When Bi substituting for Po in Cs2PoI6 (Fm-3m) (1 in 4) is calculated with HSE (remark: doubtful: it includes the strain energy of another functional's geometry), the ΔE_sub is 0.22 eV.